Simulation summary

r²SCAN+D3(BJ)+SOC predicts that TiRu3Al2 in P4/mmm has a DOS near EF (about ±0.4 eV) of 0.587 states/eV per atom.
N12 gives Si substituting for In in Pd5In2Ge in Pbam (1 in 8) a DOS near EF (about ±0.4 eV) of 0.372 states/eV per atom.
rev-vdW-DF2 gives CaPt3B in P-6m2 a DOS near EF (about ±0.4 eV) of 0.223 states/eV per atom.
PBEsol gives tetragonal MnPt4Fe5 in P4/m, #83 (remark: doubtful) a DOS near EF (about ±0.4 eV) of 0.874 states/eV per atom.
WC predicts that hexagonal MnWIr6 in P-6m2, #187 (remark: not the ground state) has a DOS near EF (about ±0.4 eV) of 0.767 states/eV per atom, a spin polarization near the Fermi level of 40.07 % and a largest atomic spin magnetic moment of 2.696 Bohr magnetons.
PBEsol gives Hf6VCN6 in I4/mmm a DOS near EF (about ±0.4 eV) of 0.376 states/eV per atom.
PBEsol predicts that Ti3Pd5 in P4/mmm has a DOS near EF (about ±0.4 eV) of 0.765 states/eV per atom.
r2SCAN predicts that Au at the Pt position in orthorhombic TiCoPtCu in Pmmm, #47 (1/8 substitution) has a DOS near EF (about ±0.4 eV) of 0.536 states/eV per atom.
SCAN+rVV10 predicts that a neutral vacant Se site (site 3 of 4) in trigonal Hf2TaSe4Te2 in P3m1, #156 (36-atom supercell) has a DOS near EF (about ±0.4 eV) of 0.394 states/eV per atom.
r²SCAN+D3(BJ)-ATM+SOC gives SrCu2Si2 in I4/mmm a DOS near EF (about ±0.4 eV) of 0.316 states/eV per atom.
PBEsol predicts that monoclinic ordered Sn1.5GeSi0.5C in Pm, #6 has a DOS near EF (about ±0.4 eV) of 0.269 states/eV per atom.
r2SCAN predicts that monoclinic BaIrCu in C2/m, #12 has a DOS near EF (about ±0.4 eV) of 0.454 states/eV per atom.